DFT results

| crystal | space group | theory | V/N [Å³/atom] |
|---|---|---|---|
| ScHf2Ru9 | R-3m | MACE-MPA-0 (machine-learned potential) | 16.3 |